Compound	Space group	Functional	Result
La6N5S	No. 12	r2SCAN meta-GGA	interband part of Im ε(ω) at a photon energy of 0.5 eV 3.9; interband part of Im ε(ω) at a photon energy of 0.75 eV 0.84; interband part of Im ε(ω) at a photon energy of 1 eV 0.33; interband part of Im ε(ω) at a photon energy of 1.25 eV 0.22; interband part of Im ε(ω) at a photon energy of 1.5 eV 0.35; interband part of Im ε(ω) at a photon energy of 2 eV 2.7
Ga3Al4	No. 71	r2SCAN meta-GGA	interband part of Im ε(ω) at a photon energy of 3 eV 4.9; interband part of Im ε(ω) at a photon energy of 5 eV 0.97
BaTa5O8	P4/m	r2SCAN meta-GGA	interband part of Im ε(ω) at a photon energy of 3 eV 6.2; interband part of Im ε(ω) at a photon energy of 5 eV 3.7
RhIrO4	No. 65	r2SCAN meta-GGA	interband part of Im ε(ω) at a photon energy of 0.5 eV 42; interband part of Im ε(ω) at a photon energy of 0.75 eV 13; interband part of Im ε(ω) at a photon energy of 1 eV 8.3; interband part of Im ε(ω) at a photon energy of 1.25 eV 7.2; interband part of Im ε(ω) at a photon energy of 1.5 eV 6.5; interband part of Im ε(ω) at a photon energy of 2 eV 4.6
Ca2Rh2Zn15	R-3m	r2SCAN meta-GGA	interband part of Im ε(ω) at a photon energy of 3 eV 11; interband part of Im ε(ω) at a photon energy of 5 eV 5.9
AgCuGeF6	No. 163	r2SCAN meta-GGA	interband part of Im ε(ω) at a photon energy of 0.5 eV 0.36; interband part of Im ε(ω) at a photon energy of 0.75 eV 0.49; interband part of Im ε(ω) at a photon energy of 1 eV 0.45; interband part of Im ε(ω) at a photon energy of 1.25 eV 0.38; interband part of Im ε(ω) at a photon energy of 1.5 eV 0.32; interband part of Im ε(ω) at a photon energy of 2 eV 0.25
La3Cu4Sn2Ge2	Immm	r2SCAN meta-GGA	interband part of Im ε(ω) at a photon energy of 3 eV 16; interband part of Im ε(ω) at a photon energy of 5 eV 9.7
Ga3Al8	No. 12	r2SCAN meta-GGA	interband part of Im ε(ω) at a photon energy of 0.5 eV 234; interband part of Im ε(ω) at a photon energy of 0.75 eV 77; interband part of Im ε(ω) at a photon energy of 1 eV 35; interband part of Im ε(ω) at a photon energy of 1.25 eV 28; interband part of Im ε(ω) at a photon energy of 1.5 eV 46; interband part of Im ε(ω) at a photon energy of 2 eV 26